DFT results

Crystal & Space group & Theory & Density of electronic states g(E) within roughly 0.4 eV on either side of the Fermi level [states/eV per atom] \\
\hline
monoclinic Pt$_2$Li$_3$AgH$_4$ & C2 & SCAN & 0.115 \\